Computed values

formula, symmetry, theory, result
Ba3Ir4Sb4, "I-43m, No. 217", PBEsol, density ρ 10.09 g/cm3; DOS at EF 1.17 per eV per atom
ThTeF2, "Pmmn, No. 59", r2SCAN+D4, density ρ 8.53 g/cm3; formation energy with respect to competing phases 24 meV per atom